Compound; Space group; Method; Result
F5KRh; Imma; HSE06; calculated least direct gap 2.73 eV
InMg4Sr5; P4/mmm; r2SCAN; "colour CIELAB (L*) 82; colour CIELAB (a*) -6; colour CIELAB (b*) 3; colour CIELAB (C*) 6"